Task: estimate the r2SCAN+U+rVV10 result for monoclinic VF3·2H2O [P21/c, No. 14].
Answer: largest spin moment within a sphere 1.51 μB, mean spin splitting in the top 1 eV of filled states 0.004 eV and mean spin splitting in the bottom 1 eV of empty states 0.00 eV

Q: What does r2SCAN give for monoclinic Y4CoGa [C2/c, No. 15]?
A: The largest spin moment within a sphere is 1.20 μB.

Q: What does r2SCAN give for orthorhombic VFe4Ga3 [Fmmm, No. 69]?
A: The largest spin moment within a sphere is 2.22 μB and the best other order less best altermagnet is -139 meV per magnetic atom.

Q: What does r2SCAN give for hexagonal Mn3FeN3 [P63/mmc, No. 194]?
A: The largest spin moment within a sphere is 3.16 μB.

Q: What does r2SCAN give for MnAu4Al2 [I4/mmm]?
A: The largest spin moment within a sphere is 4.06 μB.

Task: estimate the r2SCAN result for trigonal Ag2HfF8 [P-3m1, No. 164].
Answer: largest spin moment within a sphere 0.40 μB

Q: What does r2SCAN+U give for MnTa2O6 [Pbcn]?
A: The largest spin moment within a sphere is 4.23 μB and the best other order less best altermagnet is -2.1 meV per magnetic atom.

Q: What does r2SCAN give for Ti2PdPt [Cmmm]?
A: The largest spin moment within a sphere is 0.63 μB and the best other order less best altermagnet is -42 meV per magnetic atom.